Pd at the Si position in 4H-SiC (4H polytype, charge -2, spin 1, on the hexagonal site of Si, about C3v symmetry, nucleus: Si with 4 C at 1.80 to 1.90 Å, 3.08 Å from the atom with the most spin, mean of 3 alike) was studied in PBEsol on HSE06 geometries (remark: the ground state is unsure; the isotropic part lacks core polarization), where its Fermi-contact hyperfine coupling a for silicon-29 equals -7.99 MHz and its ²⁹Si anisotropic HFCC A_aniso (A∥ = A_iso + 2A_aniso) equals -0.51 MHz. Within r2SCAN on HSE06 geometries, Au at a substitutional site complexed with In at a substitutional site in diamond cubic Si (charge 0, spin 1, about C3v symmetry, nucleus: Si with 4 Si at 2.35 to 2.36 Å, 5.72 Å from the atom with the most spin, mean of 3 alike) (remark: the ground state is unsure; the isotropic part lacks core polarization) is found to have a Fermi-contact hyperfine coupling a for silicon-29 of -6.72 MHz and a ²⁹Si anisotropic HFCC A_aniso (A∥ = A_iso + 2A_aniso) of -1.50 MHz.